Simulation summary

| crystal | space group | theory | theoretical energy gap [eV] |
|---|---|---|---|
| CaBi2O(BO3)2 | Pnma | HSE06 hybrid DFT | 4.38 |